Calculated properties

The (100) face of AgV2O6 (P-1) (thickness t = 13.8 Å) was studied in hybrid DFT (HSE06), where its largest spin moment on one atom equals 0.537 μB.
Y6IrO12 (R-3) was studied in TASK, where its largest spin moment on one atom equals 1.745 μB.
Within DFT (r2SCAN), the (010) face of AlAg2Mn2S6 (C2/m) (thickness t = 10.1 Å) is found to have a largest spin moment on one atom of 3.582 μB.
CoS26 (P1) was studied in DFT (LDA), where its largest spin moment on one atom equals 0.832 μB.
NiSO4 (nickel(II) sulfate) (Cmcm) was studied in N12 (remark: not the ground state), where its largest spin moment on one atom equals 1.594 μB. In experiments on it, the ordered moment is 2.1 μB (CrVO4 type, for Ni, neutron diffraction).
C incorporated on the O sublattice (C(O)) (site 4 of 5) in triclinic CaGe2O5 (5% C doping) was studied in DFT (r2SCAN) (remark: doubtful: two programs disagree under PBEsol), where its largest spin moment on one atom equals 1.068 μB.
The (110) surface of MnPtCuAl (F-43m) (4.2 Å film) was studied in hybrid DFT (HSE06), where its largest spin moment on one atom equals 4.436 μB.
W incorporated on the Ti sublattice (W(Ti)) in ramsdellite titania (Pnma) (1-in-8 replacement) was studied in r²SCAN+rVV10 (remark: doubtful: differences from other cells or methods may come from unequal k-meshes, smearings or other settings), where its largest spin moment on one atom equals 0.536 μB.
Mo incorporated on the Ta sublattice (Mo(Ta)) in BaTa2O6 (barium metatantalate) (C2/m) (1-in-12 replacement) was studied in DFT (r2SCAN) (remark: doubtful: two programs disagree under PBEsol), where its largest spin moment on one atom equals 0.500 μB.
BaMnP2S8 (P-3) was studied in DFT (r2SCAN), where its largest spin moment on one atom equals 3.170 μB.
Within SCAN, MoPO4 (Cmcm) (remark: not the ground state) is found to have a largest spin moment on one atom of 2.568 μB.
Within sX-LDA, Sn incorporated on the As sublattice (Sn(As)) (site 2 of 2) in ordered InAs0.75Sb0.25 (P-4m2) (1-in-12 replacement) is found to have a largest spin moment on one atom of 0.330 μB.
In2MoNaF6 (P4/mmm) was studied in N12, where its largest spin moment on one atom equals 2.476 μB.
Within DFT-PBEsol, the (311) surface of CmO2 (Fm-3m) (9.7 Å film) is found to have a largest spin moment on one atom of 5.832 μB.
Within hybrid DFT (HSE06), NiSr2RaO5 (Immm) is found to have a largest spin moment on one atom of 0.013 μB.
Within TASK, an ultrathin sheet of NiS6F2 (C2/m) (2 layers thick) (remark: not the ground state) is found to have a largest spin moment on one atom of 1.666 μB.
Si substituting for P in KMoPO5Cl (P4/nmm) (1 in 4) was studied in r²SCAN+D3(BJ)-ATM (remark: doubtful: the result may have an error that comes from the set-up or the analysis), where its largest spin moment on one atom equals 0.386 μB.
Within hybrid DFT (HSE06), the (110) surface of BaVS3 (Cmc21) (17.2 Å film) is found to have a largest spin moment on one atom of 1.135 μB.
Within DD-PBE0, a substitutional Re impurity at the Sn site in Ruddlesden-Popper Ba2SnO4 (on 1 of 5 sublattice sites) (remark: doubtful: differences from other cells or methods may come from unequal k-meshes, smearings or other settings) is found to have a largest spin moment on one atom of 1.749 μB.
Within DFT-PBEsol, the (010) face of Ca2MnO4 (dicalcium manganate) (Pbam) (thickness t = 13.9 Å) is found to have a largest spin moment on one atom of 2.566 μB.
UPS (P4/nmm) was studied in HSE12, where its largest spin moment on one atom equals 1.852 μB. Measurements on UPS (P4/nmm) find an ordered moment of 1.6 μB (ZrSiS type, for U).
Within PBEsol+SOC, MnMgC2O6 (R-3) is found to have a largest spin moment on one atom of 4.505 μB and a largest orbital moment on one atom, in size of 0.000 μB.
Within DFT (LDA), the (100) face of GaCoGe (P4/nmm) (thickness t = 3.9 Å) (remark: doubtful) is found to have a largest spin moment on one atom of 0.000 μB.
The (100) surface of Mg4MnSTe4 (I-4) (14.7 Å film) was studied in DFT (r2SCAN), where its largest spin moment on one atom equals 4.434 μB.